{"compound": "O vacancy with added F near the Al2O3/As-terminated In0.5Ga0.5As(001) interface", "system": "located 5.2 Å into the amorphous Al2O3 film from interface 1, the upper As-terminated (001) In0.5Ga0.5As surface", "method": "r²SCAN", "remark": "one site in one model; a lower structure may be missing; not checked against measurements", "binding energy (positive if bound) relative to interstitial F 4.9 Å into the amorphous Al2O3 (Fermi level at the VBM of In0.5Ga0.5As) [eV]": 1.67, "binding energy (positive if bound) relative to interstitial F 4.9 Å into the amorphous Al2O3 (Fermi level at mid-gap of In0.5Ga0.5As) [eV]": 1.67, "binding energy (positive if bound) relative to interstitial F 4.9 Å into the amorphous Al2O3 (Fermi level at the CBM of In0.5Ga0.5As) [eV]": 1.67}